DFT results

compound; symmetry; functional; plasma frequency [eV]; rms Fermi velocity [×10⁵ m/s]; resistivity times mean free path [×10⁻¹⁶ Ω m²]; lowest plasma frequency [eV]; highest plasma frequency [eV]; resistivity times mean free path along best axis [×10⁻¹⁶ Ω m²]
Sc4PdZn2Al; R-3m, no. 166; r2SCAN; 3.62; 4.18; 16.8; 3.59; 3.64; 16.7